Calculated properties

CsNp(SO4)2 in P21/c; DFT-r2SCAN; NN S–O separation 1.47 angstrom; NN Np–O separation 2.46 angstrom; NN Cs–O separation 3.13 angstrom
CoRh5Ir4 in P4/mmm; DFT-r2SCAN; NN Co–Rh separation 2.59 angstrom; closest Ir–Ir contact distance 2.69 angstrom; closest Rh–Rh contact distance 2.69 angstrom